Simulation summary

According to r2SCAN+D3(BJ), a sheet of NbMoS4 (Cm) (1 layer) has a mean nearest-neighbour distance of 2.421 Å, a thickness t measured between outermost atomic centres of 3.110 Å, a cell parameter a of 3.269 Å and a unit-cell edge length b of 5.668 Å.
According to LDA, neutral vanadium on the tantalum site (site 1 of 3) in Sn1 Ta3 V4 (P4/mmm) (32 atoms/cell) has a DOS within ~0.4 eV of E_F of 1.191 states/eV per atom.
According to r2SCAN+SOC, a neutral palladium vacancy defect (14-fold site) in Pd2 Zn1 Zr3 (P4mm) (24-atom supercell, referenced to the pure elements) has an E_form of 2.15 eV.
At the GGA-PBEsol level, Ge1 Ni3 Si2 Ti3 (P-62m) shows an elastic constant C33 of 283.1 GPa, an elastic constant C44 of 129.1 GPa, a VRH Poisson's ratio of 0.275, an aggregate compressional wave velocity V_P of 7.003 km/s, an isotropic aggregate V_S of 3.902 km/s and a θ_D from the mean sound velocity of 549.4 K.
At the LDA level, Pd1 Pt5 (P2/m) shows a DOS within ~0.4 eV of E_F of 1.128 states/eV per atom.
At the HSE06 level, a neutral Al interstitial in In5Al3Sb8 (Cm) (48-atom cell) shows a calculated widest DOS gap near the Fermi level E_F of 0.584 eV and a calculated energy separation between the highest filled and lowest empty states of 0.000 eV.
At the HISS+SOC level, Ga1 P1 Sr1 (Pnma) shows a calculated band gap E_g of 0.00 eV.
At the r²SCAN level, a neutral ruthenium vacancy defect in Ge2 Pd1 Ru1 Sr1 (I-4m2) (25 atoms/cell) shows a DOS within ~0.4 eV of E_F of 0.378 states/eV per atom.
At the LAK level, ordered Sc0.75In0.25N (I4/mmm) (remark: doubtful: it includes the strain energy of another functional's geometry) shows an E_f of -1.53 eV/atom.
According to r²SCAN, Al1 Ga1 Ir1 Zr1 (Cmc2_1) has an E_f of -0.85 eV/atom.
According to HSE06, a (001) slab of V1 W2 (I4/mmm) (13.9 Å thick film) (remark: doubtful: it includes the strain energy of another functional's geometry) has a surface energy of 4.66 J/m².
According to HSE06, a neutral Pt vacancy in Ta3Pt (Pm-3n) (32-atom cell) has a DOS within ~0.4 eV of E_F of 0.714 states/eV per atom.
According to OFR2, a substitutional aluminum impurity at the nickel site in Ni2 Si3 (P6_3/mmc) (1/12 substitution) has a DOS within ~0.4 eV of E_F of 0.277 states/eV per atom.
According to PBEsol+U, a substitutional bismuth impurity at the copper site in delafossite YCuO2 (R-3m) (1/13 substitution) has a cell spin magnetic moment of 1.999 μB and a max. atomic spin moment m_s of 0.728 μB.
At the r2SCAN-L level, Zr2Ir3PtSi4 (C222) shows a DOS within ~0.4 eV of E_F of 0.396 states/eV per atom.
At the r²SCAN level, ScAgCrWO8 (I-4m2) shows a mean atomic volume of 13.2 Å^3/atom.
At the LDA level, a substitutional copper impurity at the magnesium site in ordered Mg0.25Cd0.75S (P3m1) (1/4 substitution) (remark: doubtful: the moment doesn't fit the electron count, so bands are partly filled on this k-mesh) shows a cell spin magnetic moment of 0.845 μB and a max. atomic spin moment m_s of 0.289 μB.
According to MGGAC, CaCuSn (Pnma) has a DOS within ~0.4 eV of E_F of 0.393 states/eV per atom.
According to SevenNet-0 (machine-learned potential), Bi2 Cs2 K2 Zn1 (R-3m) has a Voigt–Reuss–Hill shear modulus of 2.08 GPa, a Young's modulus (Voigt–Reuss–Hill average) of 5.63 GPa, an elastic constant C11 of 11.02 GPa, an elastic constant C12 of 2.80 GPa, an elastic constant C13 of 4.01 GPa and an elastic constant C33 of 16.16 GPa.
According to GGA-PBEsol, Al2 Co2 Ni3 (C2/m) has a DOS within ~0.4 eV of E_F of 0.893 states/eV per atom, a spin polarization ratio near the Fermi energy of -35.48 % and a max. atomic spin moment m_s of 1.320 μB.
According to r²SCAN, In substituting for Cd (site 5 of 5) in Cd5Zn5S8Te2 (P1) (1 in 10) has a substitution energy E_sub of 1.16 eV.
At the r²SCAN level, IrAsTe (P213) shows an E_f of -0.51 eV/atom.
According to GGA-PBEsol, neutral indium on the tin site in Cu4 In3 Sn1 (Pmm2) (32-atom supercell, referenced to the pure elements) has an E_form of 0.08 eV.
According to GGA-PBEsol, a (11-20) slab of Ga1 Na1 Si1 (P6_3/mmc) (6.1 Å thick film) has a surface energy of 0.94 J/m².
At the RS-DDH level, a neutral Li interstitial in In2GaBP4 (Pm) (32-atom cell) (remark: doubtful) shows a cell spin magnetic moment of 1 μB.
According to HSE06, I4 Mg1 Rb2 (I4/mmm) has a mean atomic volume of 44.4 Å^3/atom.
According to GGA-PBEsol, a substitutional copper impurity at the zinc site (next to 4 Ca and 4 Sr) in ordered Sr0.5Ca1.5Zn (P4mm) (1/8 substitution) has a DOS within ~0.4 eV of E_F of 0.837 states/eV per atom.
According to MACE-MPA-0 (machine-learned potential), Te6 V1 Zr2 (C2/m) (remark: doubtful: it includes the strain energy of another functional's geometry) has an E_f of -0.68 eV/atom.
At the GGA-PBEsol level, neutral aluminum on the chromium site in Al4 Cr2 Zr1 (I4/mmm) (28 atoms/cell) shows a DOS within ~0.4 eV of E_F of 0.677 states/eV per atom.
According to GGA-PBEsol, the (100) surface of Sc2NiIn2Sn4 (Cmmm) (6.3 Å film) has a DOS within ~0.2 eV of E_F of 0.777 states/eV per atom.
According to r²SCAN, a (110) slab of Co1 Te1 Y3 (P2_1/m) (6.9 Å thick film) has a DOS within ~0.2 eV of E_F of 1.008 states/eV per atom.
At the HSE06 level, a (110) slab of Ba2V2O7 (barium pyrovanadate) (C2/m) (12.3 Å thick film) shows an electron affinity of 1.56 eV.